DFT results

* amorphous SiO2 surface with a coverage of 4.1 OH/nm², etch step (*O)2SiCl2 + HCl(g) + H2O(g) → (*O)SiCl3 + *OH + H2O(g) (HCl breaking the Si-O back bond, with H2O as the proton's relay; once the site has reacted with 1 HCl), at the Si that starts bonded to O at 1.60, O at 1.61, Cl at 2.02 and Cl at 2.04 Å, whose 1.61 Å bond breaks, 1.45 nm² cell: RPBE//r2SCAN+rVV10 (remark: not checked against measurements; a proton is already shared or passed in the adsorbed state; one patch of a glass that a learned potential made; one site of one small amorphous model; the surface is metastable, as it has a lower form) E(slab with both reactants co-adsorbed) − E(slab) − ΣE(isolated molecules) -0.38 eV